- RbCsAu4AsP (No. 22): DFT-HSE06 (remark: doubtful: it includes the strain energy of another functional's geometry) E_mix (ref. RbCsAu4P2 and RbCsAu4As2, both I-4m2) 0.437 meV per atom
- TiMoSeTe3 (No. 2), Cu_i^{×}, relative to the pure elements, supercell of 24 atoms: DFT (LDA) (remark: doubtful: it includes the strain energy of another functional's geometry) E_f 0.1 eV
- Ba3Ga2Al3 (P63/mmc), La substituting for Ba (14-fold site), 1 in 12: PET-OMat-S (machine-learned potential) substitutional energy -0.5 eV
- intermetallic Ti2Al5 (No. 2), V_Al^{×} (site 1 of 3), 28-atom supercell: DFT-r2SCAN near-Fermi-level density of states (DOS, window half-width ≈ 0.4 eV) 0.610 states/eV per atom
- Ti2RhC (titanium rhodium carbide) (No. 166), (11-20) surface, film thickness 7.4 Å: DFT-r2SCAN near-Fermi-level density of states (DOS, window half-width ≈ 0.2 eV) 0.695 states/eV per atom
- Ga8Te3Se5, two-dimensional structure: HISS (remark: doubtful) valence band maximum below the vacuum level 6.3 eV
- Hf8C5N3 (No. 166), V_Hf^{×} (next to 4 C and 2 N), 32-atom supercell: SCAN+rVV10 near-Fermi-level density of states (DOS, window half-width ≈ 0.4 eV) 0.144 states/eV per atom
- Hg8SeTe7 (P-42m): N12 Hill shear modulus 14.13 GPa, E_VRH 37.72 GPa, elastic tensor component C11 48.77 GPa, elastic tensor component C12 32.64 GPa, elastic tensor component C13 32.60 GPa